* gas-phase reaction Ru(tmm)(CO)2 + C6H5OH → RuH(OC6H5)(tmm)(CO)2, second reactant: a molecular model of a phenolic hydroxyl; surface modeled: an oxidised carbon mask, or a resist; tmm: trimethylenemethane: PW6B95-D3(BJ)//ωB97X-D3(BJ) (ωB97X-V for some structures) (remark: not checked against measurements; a species has a lower, rearranged form; a species is a high-lying triplet, not what would really form) heat of reaction ΔH at 298 K 158.3 kJ/mol
* amorphous 3:1:1 indium-gallium-zinc oxide, O atom (bonded to 2 In and 1 Ga; 3.83 Å from the defect) at interstitial H (charge +1; as a hydroxyl; nearest metals Ga at 2.6 Å, In at 2.6 Å, In at 2.6 Å, In at 3.0 Å and Zn at 3.2 Å): r2SCAN (remark: not checked against measurements; a learned potential made the glass; without the cell's charged background, about 0.2 eV higher per unit of positive charge; with the core hole its sign may differ) initial-state O 1s binding energy relative to the average for oxygen in the defect-free film 0.32 eV, initial-state O 1s core-level shift (CLS) from the same atom's binding energy in the pristine structure 0.27 eV
* TaN (space group P-6m2, #187), WC-type structure, under a constant hydrostatic tension of 2 GPa, in shear on (0001) along [1-100], other stresses relaxed, stress and strain counted from the hydrostatic state: RPBE (remark: not checked against measurements) ideal shear strength (first maximum of the true stress) 24.1 GPa, engineering shear strain γ_m corresponding to the stress maximum 15.1 %
* a 2-atom Rh cluster on α-cristobalite SiO2(101) with 4.9 single silanols per nm², lowest form found, unreacted with the surface: rev-vdW-DF2 (remark: the same calculation in r2SCAN+rVV10 missed its lab check; may include a change of the surface itself; rests on an intact structure that is metastable against reacting with the surface) energy per atom to break the cluster up completely into isolated adatoms on the surface 0.81 eV, single-atom removal energy, referenced to an isolated adatom on the surface 1.62 eV